Calculated properties

rVV10 run on FePS₃ (C2/m), (001) in-plane biaxial strain of +1.5% finished: longest distance from Fe to its first shell of neighbours = 2.574 Å, strain normal to the (001) plane = -0.619 %
GGA-PBE run on NiPdPtFe₃ (Amm2) finished: longest distance from Fe to its first shell of neighbours = 2.831 Å
rVV10 run on FeTiTe₄ (P2/m), (100) in-plane biaxial strain of -3% finished: longest distance from Fe to its first shell of neighbours = 2.697 Å, strain normal to the (100) plane = 4.599 %
r²SCAN run on CoFe₃B₄ (Pm), +2% uniaxial deformation along [001] (remark: doubtful) finished: longest distance from Fe to its first shell of neighbours = 2.203 Å
DFT-LDA run on HfFe6Ga6 (Immm), +1.5% biaxial strain in the (001) plane finished: longest distance from Fe to its first shell of neighbours = 2.572 Å, strain normal to the (001) plane = -0.922 %
GGA-PBEsol run on FeB (Pnma), -1.5% uniaxial deformation along [100] finished: longest distance from Fe to its first shell of neighbours = 2.124 Å, mean transverse strain = 0.537 %
GGA-PBEsol run on Fe₅Mn₃ (Cmm2), under 12 GPa finished: longest distance from Fe to its first shell of neighbours = 2.393 Å, change in volume = -4.484 %
DFT-LDA run on orthorhombic FeS₂, (001) in-plane biaxial strain of +1% finished: longest distance from Fe to its first shell of neighbours = 2.203 Å, strain normal to the (001) plane = -0.538 %
GGA-PBEsol run on PtCoFe (C2/m), (100) in-plane biaxial strain of +1% finished: longest distance from Fe to its first shell of neighbours = 2.668 Å, strain normal to the (100) plane = -0.824 %
GGA-PBEsol run on FePd₂AgO₄ (C2/m), (001) in-plane biaxial strain of -3% finished: longest distance from Fe to its first shell of neighbours = 1.873 Å, strain normal to the (001) plane = 3.608 %
GGA-PBEsol run on FeNi (Fmmm), -1% uniaxial deformation along [100] finished: longest distance from Fe to its first shell of neighbours = 2.645 Å, mean transverse strain = 0.312 %
GGA-PBE run on FeCu₂GeS₄ (Fmm2) finished: longest distance from Fe to its first shell of neighbours = 2.298 Å